{"formula": "HgS", "sg": "P42/mnm, no. 136", "case": "Au replacing Hg, 1 out of 16", "xc": "SOGGA11", "substitution energy [eV]": 1.74}